Calculations on Fr2HfH6 [P-3m1, trigonal] with r2SCAN0 yield a theoretical band gap Eg of 4.4 eV.

Calculations on C20H16Br4FeS8Se8 [P-1] (+0.5% uniaxial strain along [010]) with rVV10 yield a length of lattice vector a of 6.630 angstrom, a lattice parameter b of 8.163 angstrom, a c-axis lattice parameter of 33.14 angstrom, a volumetric mass density of 2.824 g/cm^3, a mean distance to the closest neighbouring atom of 1.474 angstrom and a shortest H–neighbor distance in the first coordination shell of 1.091 angstrom.

Calculations on Mo3VSe8 [P-6m2, hexagonal] with rev-vdW-DF2 yield a V/N of 20 Å3/atom.

Calculations on L12 Cu3Al [Pm-3m] with PBEsol yield an electronic density of states near the Fermi level (within about 0.2 eV) of 0.296 states/eV per atom, an avg. Fermi velocity vF of 10.61 10⁵ m/s, a Hill shear modulus of 53.15 GPa, a Hill-averaged Young's modulus of 142.6 GPa, a C11 of 178.5 GPa and a C12 of 135.8 GPa. In the lab, Cu3Al (bcc, Im-3m) shows a Young's modulus of 81.4 GPa (polycrystal, 873 K).

With PET-OMat-S (machine-learned potential), we obtain for VAu2 [Immm, orthorhombic] (remark: not the ground state; doubtful: it relaxed to a cell whose proportions differ from the given one's by over 8%) a lowest ω_opt(Γ) (< 0 if imaginary) of 114.7 cm^-1.

With r2SCAN, we obtain for Ti3IrCo2 [P-3m1, trigonal] (uniaxial strain ∥ [1-100]: +3%) an electronic density of states near the Fermi level (within about 0.4 eV) of 0.584 states/eV per atom, a spin polarization P close to the Fermi level of 57.54 % and a maximum local spin moment of 1.533 Bohr magnetons.

Calculations on Zn4S2SeTe [Pm, monoclinic] with Stillinger-Weber (force field) yield an incompressibility of 85 GPa.

Calculations on Zn7S3SeTe3 [R3m] with r2SCAN yield an electronic density of states near the Fermi level (within about 0.4 eV) of 0.210 states/eV per atom.

Calculations on Sr2Pb2Mg2P2BiSb [Cm, monoclinic] with BLYP (remark: doubtful: it includes the strain energy of another functional's geometry) yield an enthalpy of formation of -0.6 eV per atom.

With HSE06, we obtain for BeCd6Te7 [R3] (on the lattice of BeHg6Te7) a theoretical min. direct gap of 1.801 eV.

With PBEsol, we obtain for CePt [Pm-3m, cubic] an energy difference ΔE with respect to the Cmcm phase of 123.4 meV per atom, a VRH Poisson's ratio of 0.443, a longitudinal sound velocity vl (polycrystalline) of 3.141 km/s, a shear sound speed (polycrystalline) of 1.004 km/s and a Debye temperature derived from elastic moduli of 122.3 K.

With PET-OMat-S (machine-learned potential), we obtain for LaMnSbO6 [P312, trigonal] an incompressibility of 135 GPa.

With PBE0-1/3, we obtain for Cd3ZnSSe3 [P3m1, trigonal] (uniaxial strain ∥ [1-100]: +1.5%) a theoretical min. direct gap of 2.760 eV.

Calculations on Hf3SiO [Cmcm, orthorhombic] (+4.5% shear deformation between [100] and [010]) with r2SCAN yield a mean distance to the closest neighbouring atom of 2.307 angstrom, a shortest Hf–neighbor distance in the first coordination shell of 2.181 angstrom and a longest Hf–neighbour distance in the first coordination sphere of 2.434 angstrom.

With vdW-DF3-opt1, we obtain for Sr2SnSb2 [Immm, orthorhombic] an electronic density of states near the Fermi level (within about 0.2 eV) of 0.385 states/eV per atom.

Calculations on Li2TiF6 [P42/mnm] (+1.6% biaxial strain in the (100) plane) with PET-MAD-S 1.6 (machine-learned potential) yield a strain energy of 1.718 meV per atom and a direction-averaged in-plane stress σip (positive for tension) of 1.596 GPa.